First-principles data

Crystal; Space group; Case; Theory; Remark; Result
cubic ScN; -; Ti_{Sc} center, 6.25% Ti; LDA; -; calculated electronic gap between occupied and empty levels 0.000 eV
ordered In0.5Ga0.5N; Pmc21; neutral V_{Ga} center, 32-atom cell; HSE06@PBE; -; "calculated electronic gap between occupied and empty levels 0.475 eV; total spin moment m_s of the cell 3 μB; largest on-site spin moment 0.233 μB"
ordered WS0.5Se1.5; P-3m1; neutral V_{Se} center (site 3 of 3), 36-atom cell; PBE0@PBE; -; calculated electronic gap between occupied and empty levels 1.326 eV
TiPtSi; Pnma; As_{Si} center, 25% As; r²SCAN; doubtful: the moment doesn't fit the electron count, so bands are partly filled on this k-mesh; calculated electronic gap between occupied and empty levels 0.000 eV
Ge7Si5; P3m1; -; GFN1-xTB (tight binding); -; calculated electronic gap between occupied and empty levels 0.113 eV
Cd2AsCl; P3m1; under -1.2% of biaxial strain in the (0001) plane (on the ordered crystal's own axes); LDA; doubtful: it relaxed to a cell whose proportions differ from the given one's by over 8%; calculated electronic gap between occupied and empty levels 0.000 eV
ordered WS1.5Se0.5; R3m; neutral V_{W} center (next to 6 S), 24-atom cell; revTPSS; -; calculated electronic gap between occupied and empty levels 0.000 eV
ordered LiZn0.25Cd0.75As; P-43m; -; PW91; -; calculated electronic gap between occupied and empty levels 0.080 eV
PbAl2SnO6; R3; -; revPBE+D3(BJ); -; calculated electronic gap between occupied and empty levels 1.269 eV
GaAlB2N4; P3m1; Hg substituting for Ga, 1 in 4; r2SCANh; -; calculated electronic gap between occupied and empty levels 0.000 eV
In2CTe; R3m; neutral V_{C} center, 28-atom cell; GGA-PBE; -; calculated electronic gap between occupied and empty levels 0.000 eV
Nb2VN3; Pmn21; -; r²SCAN; -; calculated electronic gap between occupied and empty levels 0.000 eV
HfSiO4; Cmmm; P_{O} center (next to 1 Si), 25% P; HSE06+D3(BJ)-ATM; -; "calculated electronic gap between occupied and empty levels 0.705 eV; total spin moment m_s of the cell 1 μB; largest on-site spin moment 0.425 μB"
In5AlN6; P3m1; Si_{N} center (site 1 of 6), 1 in 18; PBE0; doubtful: the step to a band edge, which was taken from another method's bands, may not hold here; calculated electronic gap between occupied and empty levels 0.000 eV
Ba4Ti2PtO10; Cmce; K_{Ba} center (9-fold site), 1 in 8; PBE0; doubtful: the result may have an error that comes from the set-up or the analysis; calculated electronic gap between occupied and empty levels 0.000 eV
ordered W0.5Mo0.5S0.5Te1.5; P3m1; neutral V_{Te} center (site 3 of 3), 24-atom cell; rVV10; -; calculated electronic gap between occupied and empty levels 0.000 eV
Mg6S5Se; P3m1; Sb_{Se} center, 1 in 4; HSE06; -; calculated electronic gap between occupied and empty levels 0.000 eV
ZrSiS; P4/nmm; Se_{S} center, 1 in 8; SCAN; -; calculated electronic gap between occupied and empty levels 0.000 eV
GeSb2Se4; R3m; In_{Ge} center, 25% In; rSCAN; -; calculated electronic gap between occupied and empty levels 0.000 eV
Ge2Si; P3m1; -; GGA-PBEsol; -; calculated electronic gap between occupied and empty levels 0.056 eV
Pb3Sn3S5Se; Cm; -; LDA; -; calculated electronic gap between occupied and empty levels 0.168 eV
hexagonal-diamond Ge; P63/mmc; As substituting for Ge, 1 in 36; r2SCAN+D3(BJ); -; calculated electronic gap between occupied and empty levels 0.000 eV
ordered Sn0.5Ge0.25Si0.25; P-4m2; -; GGA-PBEsol; -; calculated electronic gap between occupied and empty levels 0.000 eV
ordered W0.75Mo0.25S2; Pmm2; neutral V_{W} center (site 3 of 3), 24-atom cell; HSE06; -; calculated electronic gap between occupied and empty levels 0.109 eV